Task: estimate the DFT (PBEsol) result for PdK2C2 in P-3m1, trigonal (at the lattice parameters of Rb2PdC2).
Answer: min. optical phonon freq. at Γ (imag. as negative) 45.25 cm-1

Task: estimate the DFT (r2SCAN) result for ZrHfSe4 in R-3m, rhombohedral.
Answer: total DOS at the Fermi energy 0.181 states/eV per atom

Q: What does HSE06@PBE give for SrF2 in Pnma?
A: The calculated band gap is 9.11 eV.

Q: What does SevenNet-l3i5 (machine-learned potential) give for Nb2TaZrN4 in P3m1, trigonal (biaxially strained by -1.2% in the (0001) plane)?
A: The elastic strain energy is 5.950 meV per atom and the mean in-plane stress (negative in compression) is -7.398 GPa.